Computed values

Compound & Symmetry & Theory & Valence-band separation Ev1 − Ev2 [eV] \\
\hline
double perovskite TmSr₂SbO₆ & - & DFT-r2SCAN & 0.00 \\
LaAlUO6 & P-31c & DFT-r2SCAN & 0.14 \\
Cs2LaBiSe4 & P2/m & r2SCAN+rVV10 & 0.39 \\
Sr3HgBr8 & R-3m & r2SCAN+rVV10 & 0.00 \\